{"formula": "BiBr", "sg": "C2/m", "xc": "r2SCAN+D4", "ρ_calc [g/cm^3]": 6.76, "energy relative to competing phases [meV atom⁻¹]": 16}
{"formula": "MnSbO4", "sg": "I41md", "xc": "r2SCAN+rVV10", "ρ_calc [g/cm^3]": 6.10, "energy relative to competing phases [meV atom⁻¹]": -10, "energy of cohesion [eV/atom]": 4.79}
{"formula": "Ca6NiO8", "sg": "Fm-3m", "xc": "r²SCAN", "ρ_calc [g/cm^3]": 3.46, "energy of cohesion [eV/atom]": 5.41}
{"formula": "NaSnP", "sg": "R3m", "xc": "r²SCAN", "ρ_calc [g/cm^3]": 3.70, "energy relative to competing phases [meV atom⁻¹]": 12}